DFT results

At the RPBE ΔSCF on r2SCAN+rVV10 geometries level, a surface Ru atom (bonded to 9 Ru, and to O and C of the adsorbate; 1.2 Å below the adsorbate-free surface's top heavy atom; one of 2 alike) beside intact adsorbed RuCpEt(CO)2 on Ru(0001) with one hcp-bound O atom per four top-layer Ru atoms (2×2 periodicity) (coverage = 0.99/nm2) (remark: its lab check passed, but had no case like this; at best metastable, as a reacted form is lower) shows a core-level Ru 3d5/2 binding energy (from the Fermi level, calibrated to one measured line) of 279.80 eV and a core-level Ru 3d5/2 binding-energy shift (relative to the substrate's own line) of -0.19 eV.
According to RPBE ΔSCF on r2SCAN+rVV10 geometries, a surface Ru atom (bonded to 6 Al and 4 Ru, and to Cl of the adsorbate; level with the adsorbate-free surface's top heavy atom; one of 2 alike) beside intact adsorbed MoO2Cl2 on bare RuAl(110) (coverage 1.00 per nm²) (remark: its lab check passed, but had no case like this; partly dissociated, with a bond stretched by over 18%; its calibration, in a metal, may not carry over; at best metastable, as a reacted form is lower) has a core-level Ru 3d5/2 binding energy (from the Fermi level, calibrated to one measured line) of 278.60 eV.